DFT results

According to HSE06 on r2SCAN geometries, cubic BN (F-43m) with Ge at 6.25% of the N positions and a dopant density of 5.3 × 10²¹ /cm³ (regular array of uncharged dopant atoms, r2SCAN-optimized cell of the undoped host, site point group -43m, spin-orbit effects omitted) (remark: not checked against measurements; another form is close in energy, and other methods may prefer it; its carriers are neither clearly free nor bound; the valence band edge is ill-defined) has a calculated first moment of the majority-spin Ge p-derived in-gap band, measured from the VBM of 1.41 eV, a calculated minimum energy of the majority-spin Ge p impurity band in the band gap, measured from the valence-band edge of 1.21 eV, a calculated maximum energy of the majority-spin Ge p-derived gap states above the VBM of 1.62 eV, a majority-spin Ge p gap-state occupancy of 100 % and a share on Ge of the majority-spin Ge p level in the gap of 35 %.